Calculated properties

compound & symmetry & functional & energy of formation [eV/atom] & measured \\
\hline
orthorhombic perovskite barium cerate & No. 62 & DFT (r2SCAN) & -3.43 & formation enthalpy = -1686.5 kJ/mol (298.15 K, calorimetry) \\